Calculated properties

the reaction SiHF* → SiF* + H* on Si-terminated ZrSi2(021) (axes c < a < b) / harmonic transition-state theory on optB88-vdW//rev-vdW-DF2 (remark: the same calculation in rev-vdW-DF2 missed its lab check on barriers; the barrier may be too low, as DFT didn't follow the whole path) / 200 °C forward rate constant, log10(k/s⁻¹) 10.7 / 300 °C forward rate constant, log10(k/s⁻¹) 11.0 / 400 °C forward rate constant, log10(k/s⁻¹) 11.3 / log10(k_rev/s⁻¹) at 300 °C, per site at unit coverages 6.5
*Rh(CH2CHCH2)3 → *Rh(CH2CHCH2)2(CH2CHCH) + *H on NH*-precovered Rh(111), 3.8 NH* nm⁻², 1.57 nm² surface supercell / rev-vdW-DF2 / zero-point energy contribution to the forward activation barrier -0.11 eV
solid Gd(hmds)(C5Me5)2, molecular crystal, space group P-3, Z = 6 in the primitive cell, hypothetical structure based on the La analogue / PBE0-D4//rev-vdW-DF2 (remark: the same calculation in rev-vdW-DF2 missed its lab check on differences between like compounds) / static energy of sublimation ΔE_sub, phonons and molecular vibrations excluded 121.5 kJ/mol / heat of sublimation at 298 K (approximated as static energy − 2RT) 116.5 kJ/mol / D4 vdW part of the vibrationless sublimation energy 148.8 kJ/mol
elementary step CH3CH(CH3)OH* ⟶ CH3CH(CH2)OH* + H* on a Ru(0001) surface precovered with trimethylenemethane, C(CH2)3, at 2.9 nm⁻², 1.02 nm² cell, tmm: trimethylenemethane / harmonic transition-state theory on r²SCAN+rVV10//rev-vdW-DF2 (remark: the same calculation in rev-vdW-DF2 missed its lab check on clean surfaces' barriers; may be too fast, as any rise to the separated fragments isn't counted) / 200 °C forward rate constant, log10(k/s⁻¹) 0.7 / 300 °C forward rate constant, log10(k/s⁻¹) 2.4 / 400 °C forward rate constant, log10(k/s⁻¹) 3.6 / log10 of the reactive uptake coefficient at 300 °C, excluding site blocking by the layer -10.0
borosilicate glass (BSG) with 4 B atoms per 15 Si atoms (Si30B8O72 cell), reaction Si-O + HCl → Si-Cl + H-O of one molecule with one Si-O bond, one bond chosen as representative, 1.62 Å long, coordination 4 O at the attacked Si and 2 Si at the leaving O, angle at that O 130° / rev-vdW-DF2 on r²SCAN+rVV10 geometries (remark: not checked against measurements; the glass is a bond-switching model) / initial-state energy (molecule next to the bond) referenced to the free gas and the bare glass 0.70 eV
single Re atom on freestanding 1H-WSe2 monolayer with two adjacent Se vacancies in the top Se layer / RPBE on r²SCAN+rVV10 geometries (remark: the same calculation in r2SCAN+rVV10 missed its lab check) / E_sheet + E_free atom − E_sheet+atom at the most stable site 4.08 eV / ETS (through-sheet penetration, free atom = 0) -2.46 eV / ΔE_min (ref. adatom on pristine sheet) -4.01 eV / energy at the top of the pass-through path measured from the adatom state on the pristine monolayer -2.39 eV
m-HfO2, v_O–Mg_Hf, O site surrounded by 4 Hf atoms averaging 2.20 Å away, m_tot(q = -1) = 1 μB, m_tot(q = -2) = 0 μB, q = -1 not in its ground-state configuration / DD-r²SCAN / (−2/−1) defect level above the top of the valence band 4.83 eV / (−2/−1) defect level below the bottom of the conduction band 1.75 eV
aqueous [Y(C6H5O2)(H2O)6]²⁺, dodecahedral, singlet, ligand bound by 1 phenolic O and 1 phenolic OH, protonated at coordinated phenolic O; ligand, in any protonation state: catecholate / ωB97M-V/SMD//B3LYP-D4 with no outer waters / highest occupied orbital eigenvalue εH -7.960 eV / lowest unoccupied MO energy (orbital may be spatially diffuse) 0.350 eV / solvation energy ΔE_solv in implicit solvent -914.0 kJ/mol / magnitude of the dipole moment with the center of mass as origin 15.99 D
uncovered Pt(111) surface, reaction MoO2Cl2 → MoO2Cl* + Cl* (dissociative adsorption), surface cell area 1.07 nm² / RPBE//r²SCAN+rVV10 (remark: r2SCAN+rVV10 missed its lab check on barriers; a higher saddle may lie on the way; a lower path may exist; its electronic state is in doubt; the saddle covers only a later part of the step; the saddle covers only part of the step; the saddle may be that of another motion) / activation energy of the reverse reaction 0.00 eV
N-adsorbed Ag(111) (θ = 6.9 N/nm², initially adsorbate-free surface), removal of one surface atom as Ag(g), surface unit cell of 0.86 nm² / rev-vdW-DF2//r²SCAN+rVV10 (remark: not checked against measurements; a rebuilt layer, which a real surface needn't reach; an upper bound) / E_removal (easiest site found, any ligands from the surface) 3.67 eV
an extra Rh atom in amorphous Ta2O5, Fermi level at mid-gap / PBEsol on r²SCAN geometries (remark: not checked against measurements; a learned potential made the glass) / energetically favoured charge state 3 e
TS of the ligand exchange SiCl2(CH2CH3)2(g) + Zn(C2H5)2(g) → SiCl(CH2CH3)3(g) + Zn(C2H5)Cl(g), singlet pathway / ωB97X-D3(BJ) / absolute frequency of the imaginary mode 175 cm-1 / q_Hirshfeld (first reactant fragment) -0.06 e
silicon (001)-2x1 passivated with hydrogen except at the sites involved, reaction B(C2H5)2* → BH(C2H5)* + C2H4(g) (β-hydride elimination; the group's β H atom goes to the B atom that bore the alkyl) at the two atoms of one dimer (Si-B(C2H5)2 and Si-H), 2.36 nm² surface cell / r²SCAN+rVV10 (remark: not checked against measurements) / ΔE_rxn (to separated products) 1.71 eV
amorphous In-Ga-Zn oxide (In:Ga:Zn = 2:1:3), O atom (bonded to 1 In and 2 Ga; 3.04 Å from the defect) at an O vacancy (charge 0; the missing O was bonded to 1 Ga and 3 Zn; nearest metals Ga at 1.6 Å, Zn at 1.7 Å, Zn at 1.9 Å, Zn at 2.4 Å and Zn at 3.4 Å) / LAK on r²SCAN geometries (remark: such values missed their lab check; a learned potential made the glass) / electric quadrupole coupling constant C_Q of the O-17 nucleus 3.66 MHz
hydrogen-terminated Si0.5Ge0.5(100) (2×1 reconstruction, one hydrogen atom at each end of every dimer), band of the antisymmetric C-H stretch of CH3 bonded to C (6 modes per cell) at the reacting site after the step Si-H* + Hf(NEtMe)4 → Si-Hf(NEtMe)3* + HNEtMe, 1.2 nm² supercell / r²SCAN+rVV10 (remark: one random arrangement of the alloy; the product may have lower forms) / average length of the bonds undergoing the stretching vibration 1.093 Å / Cartesian interatomic force constant along the bond 29.7 eV/Å²
CH3CHCH2(ads) → CH2CHCH2(ads) + H(ads) on Si-terminated IrSi(011), axes b < a < c, at an Si precoverage of 15.3 nm⁻², 1.57 nm² surface supercell / rev-vdW-DF2 (remark: this method missed its lab check on clean surfaces' barriers; the surface itself rearranges; the barrier may be too high, as the path starts above the reactants' lowest state; the layer is metastable) / Ea from the adsorbed reactant 1.63 eV
transition state for N diffusion into Sc-terminated ScSi(010), axes c < a < b, the most weakly bound atom of an adsorbed layer of 10.3 N atoms/nm² (6 per cell), with the others left on the surface, between its most stable site up to 2.15 Å deep and that 2.15 to 4.3 Å deep / rev-vdW-DF2 / maximum displacement of a substrate atom due to all N atoms in the supercell 1.74 Å / elastic energy stored in the cell's host lattice by all its nitrogen atoms 4.47 eV
amorphous In-Ga-O with In:Ga = 1:1, Ga atom (with a share of the trapped electrons; neighbours O at 1.89, 1.91 and 1.93 Å; nearest metal Ga at 2.58 Å; 1.56 Å from the defect) at an O vacancy holding one H (charge -1; as H on metal; the missing O was bonded to 1 In and 2 Ga; nearest metals Ga at 1.6 Å, Ga at 1.6 Å, In at 2.3 Å, In at 3.4 Å and Ga at 3.6 Å) / DFT-r2SCAN (remark: not checked against measurements; a learned potential made the glass; metals trap two of the electrons, and in HSE06 such forms are almost never as stable as charge +1; without the cell's charged background, about 0.2 eV higher per unit of positive charge; with the core hole its sign may differ) / initial-state ΔBE(Ga 1s) vs. the Ga mean in the defect-free film 0.19 eV / defect-induced initial-state shift in the Ga 1s binding energy of the same atom 0.17 eV
bixbyite Y2O3, N_O–Hf_Y, Y site (6 × O, 2.25–2.33 Å), q = 0 / DFT-r2SCAN (remark: such values missed their lab check, which had only other elements) / initial-state chemical shift of the yttrium 3d binding energy for one atom 2.7 Å from the centre of the defect, referenced to the perfect lattice -0.17 eV / initial-state chemical shift of the yttrium 3d binding energy for one atom 2.8 Å from the centre of the defect, referenced to the perfect lattice -0.16 eV / initial-state chemical shift of the yttrium 3d binding energy for one atom 3.0 Å from the centre of the defect, referenced to the perfect lattice -0.24 eV / initial-state chemical shift of the yttrium 3d binding energy for one atom 3.6 Å from the centre of the defect, referenced to the perfect lattice 0.07 eV / initial-state chemical shift of the yttrium 3d binding energy for one atom 3.8 Å from the centre of the defect, referenced to the perfect lattice 0.07 eV / initial-state chemical shift of the yttrium 3d binding energy for one atom 4.0 Å from the centre of the defect, referenced to the perfect lattice 0.05 eV
IrO2 (space group P42/mnm), Mo on Ir's site / RPBE on r²SCAN geometries (remark: not checked against measurements) / solution energy of Mo relative to bulk Mo and bulk Ir -3.17 eV
Pd solute at the bcc Mo Σ5 (001) twist grain boundary, solute coverage of one atom per 0.99 nm² / DFT-r2SCAN (remark: only its sign was checked against measurements) / Rice-Wang change in work of separation per solute atom, solute at its most stable site on either fracture surface (negative if embrittling) -0.85 eV / change in ideal work of separation per area, solute in its most stable free-surface site on either side -0.14 J m-2
reaction of aqueous HF with the B(NH2)(OH)–NHB(NH2)2 cluster (BN model) breaking the B–N bond, 3 extra explicit H2O, [etchant] = 1 M, associative pathway / ωB97M-V/SMD//B3LYP-D4 (remark: this method missed its lab check; probably overstates the barrier, as another protonated group would leave first) / gas-phase electronic energy component of the Gibbs free energy of activation at 25 °C 86.0 kJ/mol / continuum solvation component of the Gibbs free energy barrier at 25 °C -36.9 kJ/mol / contribution of the zero-point energy change to the free energy of activation at 25 °C -7.2 kJ/mol / thermal enthalpy term in the activation free energy at 25 °C 1.1 kJ/mol / entropic barrier −TΔS‡ at 25 °C -4.3 kJ/mol
rutile MgF2 (space group P42/mnm), Pb on Mg's site / r²SCAN with HSE06 band edges (remark: spin-orbit coupling matters here, and is left out; the host's gap may be too narrow) / (0/+1) defect level above the top of the valence band 2.91 eV / (0/+1) defect level below the bottom of the conduction band 6.56 eV / (−1/0) defect level above the top of the valence band 9.12 eV / (−1/0) defect level below the bottom of the conduction band 0.35 eV
Ge(100)-(2×1)-H with singly H-terminated dimer atoms, reaction Ge-H* + Ti(OiPr)4 → Ge-Ti(OiPr)3* + iPrOH (ligand exchange on a hydrogen-ended surface), surface cell area 1.28 nm² / r²SCAN+rVV10 (remark: not checked against measurements; crowded by its periodic images; the saddle may be that of another motion) / activation barrier relative to the adsorbed state 0.82 eV / ΔETS with reactants at infinite separation as reference 0.03 eV / activation energy of the reverse reaction starting from the adsorbed products 0.42 eV